1. bare Ir(111) surface, surface Ir atom (bonded to H and 9 Ir; level with the adsorbate-free surface's top heavy atom; one of 4 alike) beside reacted SiH3(NEt2) (split into C4H10NSi (on Ir) and 3 × H (on Ir)), coverage 0.98 per nm²: PBEsol ΔSCF on r2SCAN+rVV10 geometries (remark: its lab check passed, but had no case like this; other products may be lower) Ir 4f7/2 core-electron binding energy (CEBE) from E_F on a scale anchored to one measured line 60.37 eV, Ir 4f7/2 binding energy shift relative to the substrate peak -0.43 eV